Calculated properties

At the r2SCAN on HSE06 geometries level, a pair made of the Ga vacancy and a Mn-on-Ga substitution in wurtzite GaN (space group P6₃mc, hexagonal) (charge -2, spin 3/2, about Cs symmetry, nucleus: Ga with 4 N at 1.94 to 1.96 Å, 3.18 Å from the atom with the most spin) (remark: may be spin-contaminated; the isotropic part lacks core polarization; in a test radical the isotropic part was over 25% off the all-electron value) shows an isotropic ⁶⁹Ga hyperfine coupling a of 18.3 MHz and an axial ⁶⁹Ga hyperfine coupling b (A∥ = a + 2b) of 0.64 MHz.